r2SCAN+rVV10 gives ZnMe2 adsorbed on bare bixbyite In2O3(111) (coverage 0.56 per nm², intact) (remark: at best metastable, as a reacted form is lower in r2SCAN+rVV10) a d<sub>min</sub>(Zn_ads-O_surf) of 2.07 Å and a largest Δr(Zn–C) upon adsorption of 0.114 Å.
r2SCAN+rVV10 predicts that ZnEt2 adsorbed on hydroxylated anatase TiO2(001), with 4.7 terminal OH per nm² (coverage 0.78 per nm², intact) (remark: the real surface's reconstruction is left out) has a d<sub>min</sub>(Zn_ads-O_surf) of 2.51 Å and a largest Δr(Zn–C) upon adsorption of 0.028 Å.